* KNbF6 (space group P42/mcm): r2SCAN magnetic moment per atom 0.0 Bohr magnetons per atom